With r2SCAN+rVV10, we obtain for ordered YScAl0.5In0.5N3 (#8) (remark: doubtful: it includes the strain energy of another functional's geometry) an energy relative to the composition-weighted average of Y2Sc3InN6 and Y2Al3InN6 in their C2/m forms of 42.81 meV/atom.